First-principles data

Task: estimate the HISS result for one added water molecule (whole or as two hydroxyls) in amorphous In-Zn oxide (In:Zn = 1:5) (at a site beside a void where it rests at charge 0 as two hydroxyls, with O bonded to Zn at 2.03 Å, Zn at 2.07 Å, In at 2.19 Å, and O bonded to Zn at 1.96 Å, Zn at 1.96 Å, Fermi level at the conduction band minimum, against water vapour) (remark: a learned potential made the glass; not checked against measurements, and a related check on crystals missed; without dispersion; one site in one model).
Answer: formation energy in charge state 0 -1.30 eV

Q: What does rev-vdW-DF2 give for CF₃C(O)CHC(CF)O adsorbed on the Ru (0001) facet (remark: this method missed its lab check)?
A: The formation energy (gas-phase reference states: H₂O, CH₄, HF, H₂) is 7.43 eV.

Q: What does r2SCAN+rVV10//rev-vdW-DF2 give for SiH₂Cl adsorbed on the Rh (211) facet (remark: the same calculation in rev-vdW-DF2 missed its lab check; a bond is so stretched that an adsorbate may be little more than its pieces; some starts fell apart, so it may be short-lived; the slab's lower magnetic state isn't used)?
A: The formation energy E_f with respect to gaseous SiH₄, HCl and H₂ is -3.46 eV.

Q: What does r2SCAN+rVV10//rev-vdW-DF2 give for Ru(Me-amd)2 adsorbed on Al-terminated RuAl(100) (Me-amd: N,N'-dimethylacetamidinate) (remark: the same calculation in rev-vdW-DF2 missed its lab check)?
A: The formation energy referenced to solid Ru and gas-phase CH₄, NH₃ and H₂ is 7.71 eV.